{"compound": "glassy InGaZnO4", "system": "O atom (bonded to 3 In; 3.42 Å from the defect) at an O vacancy (charge +2; the missing O was bonded to 2 In and 1 Ga; nearest metals Ga at 2.1 Å, In at 2.5 Å, In at 2.5 Å, Ga at 2.6 Å and Ga at 3.3 Å)", "method": "r2SCAN", "remark": "not checked against measurements; a learned potential made the glass; without the cell's charged background, about 0.2 eV higher per unit of positive charge; with the core hole its sign may differ", "initial-state ΔBE(O 1s) vs. the O mean in the defect-free film [eV]": -0.23, "O 1s binding energy shift in the initial-state approximation, relative to the same atom without the defect [eV]": 0.19}
{"compound": "CH3CHNCH3 adsorbed on Ru(10-11)", "method": "r²SCAN+rVV10//rev-vdW-DF2", "remark": "the same calculation in rev-vdW-DF2 missed its lab check", "adsorption energy, with more negative values meaning stronger binding [eV]": -2.59, "formation energy referenced to gas-phase CH4, NH3 and H2 [eV]": 1.31}
{"compound": "amorphous SiO2 of low density", "system": "one HF molecule, at one cell's lowest site, centred 2.63 Å from the nearest atom of the undisturbed glass, closest contact H to O 1.71 Å", "method": "rev-vdW-DF2 on r²SCAN+rVV10 geometries", "remark": "not checked against measurements; the glass is a bond-switching model", "dissolution energy (referenced to the free gas, negative if favorable) [eV]": -0.42}